TPSS predicts that Al₃P₂N (#44) has a calculated band gap of 0.43 eV.